As1 Ga1, H at an interstitial site neighboring C at the As position | DFT-HSE06 (remark: shallow levels aren't counted) | stable charge state for all Fermi levels in the gap: 0 e
Si, Sb substitutional neighboring an In substitutional | DFT-HSE06 (remark: shallow levels aren't counted) | stable charge state for all Fermi levels in the gap: 0 e
Se1 Zn1, Li at the Zn position | DFT-HSE06 (remark: shallow levels aren't counted) | stable charge state for all Fermi levels in the gap: -1 e
wurtzite ZnO (space group P63mc), Ga on Zn's site next to Na on Zn's site | DFT-HSE06 (remark: shallow levels aren't counted) | stable charge state for all Fermi levels in the gap: 0 e
Ga1 N1, In at the Ga position neighboring Al at the Ga position | DFT-HSE06 (remark: shallow levels aren't counted) | stable charge state for all Fermi levels in the gap: 0 e
tetragonal rutile SnO2, H at an interstitial site neighboring F at the O position | DFT-HSE06 (remark: shallow levels aren't counted) | stable charge state for all Fermi levels in the gap: 2 e
zinc-blende InP (space group F-43m), Cd on In's site | DFT-HSE06 (remark: shallow levels aren't counted) | stable charge state for all Fermi levels in the gap: -1 e
4H-SiC (space group P63mc), P at the C position neighboring Ga at the Si position | DFT-HSE06 (remark: shallow levels aren't counted) | stable charge state for all Fermi levels in the gap: 0 e
monoclinic Ga2O3, Cl at the O position neighboring Al at the Ga position | DFT-HSE06 (remark: shallow levels aren't counted) | stable charge state for all Fermi levels in the gap: 1 e
c-In2O3, H at an interstitial site neighboring Sn at the In position | DFT-HSE06 (remark: shallow levels aren't counted) | stable charge state for all Fermi levels in the gap: 2 e
zinc-blende SiGe (space group F-43m), C on Si's site next to Ga on Si's site, an ordered alloy | DFT-HSE06 (remark: C_Si–Ga_Si(-1) can rearrange into a lower defect; shallow levels aren't counted) | stable charge state for all Fermi levels in the gap: -1 e
cuprite Cu2O, Zn at the Cu position neighboring N at the O position | DFT-HSE06 (remark: shallow levels aren't counted) | stable charge state for all Fermi levels in the gap: 0 e
Ge, Sb substitutional neighboring a N substitutional | DFT-HSE06 (remark: shallow levels aren't counted) | stable charge state for all Fermi levels in the gap: 0 e
Ga1 P1, Si at the Ga position | DFT-HSE06 (remark: shallow levels aren't counted) | stable charge state for all Fermi levels in the gap: 1 e
Ga1 In1 O4 Zn1 (space group P2/m), F at the O position, an ordered alloy | DFT-HSE06 (remark: shallow levels aren't counted) | stable charge state for all Fermi levels in the gap: 1 e